First-principles data

Formula	Case	Functional	Remark	ΔE vs. wurtzite (B4) [meV per formula unit]
rock salt GaN with Li on 4.17% of the cation sites and Nb on 4.17% of the cation sites	stress-free, one quasi-random Ga44Li2Nb2N48 cell	HSE06 on r²SCAN+rVV10 geometries	the same calculation in r2SCAN+rVV10 missed its lab check	801.8
cubic (B1) Al0.67Sc0.33N with 8.33% cation-site Hf and 8.33% anion-site C substitution	cell and ions relaxed to zero stress, single Al28Sc16Hf4C4N44 SQS cell	HSE06 on r²SCAN+rVV10 geometries	the same calculation in r2SCAN+rVV10 missed its lab check	90.0
rock salt Al0.75Sc0.25N with Mg on 8.33% of the cation sites and Ti on 8.33% of the cation sites	stress-free, one quasi-random Al28Sc12Ti4Mg4N48 cell	r²SCAN	the same calculation in r2SCAN+rVV10 missed its lab check	99.3
B3-type GaN with cation-site occupancies of 25% Mg and 25% Sn	cell and ions relaxed to zero stress, single Ga24Mg12Sn12N48 SQS cell	HSE06 on r²SCAN+rVV10 geometries	not checked against measurements	23.5
B3-type Al0.75Sc0.25N with cation-site occupancies of 8.33% Zn and 8.33% Zr	cell and ions relaxed to zero stress, single Al28Sc12Zr4Zn4N48 SQS cell	r²SCAN	not checked against measurements	102.3
layered hexagonal (held flat) GaN with Zn on 16.7% of the cation sites and Sn on 16.7% of the cation sites	stress-free, one quasi-random Ga32Zn8Sn8N48 cell	HSE06 on r²SCAN+rVV10 geometries	not checked against measurements	392.6
co-substituted layered hexagonal Al0.67Sc0.33N (no buckling allowed) with Si at a cation fraction of 2.08% and C at an anion fraction of 2.08%	cell and ions relaxed to zero stress, single Al31Sc16SiCN47 SQS cell	r²SCAN+rVV10	not checked against measurements	91.0
B3-type AlN with cation-site occupancies of 25% Mg and 12.5% V	cell and ions relaxed to zero stress, single Al30Mg12V6N48 SQS cell	r²SCAN+rVV10	not checked against measurements	62.8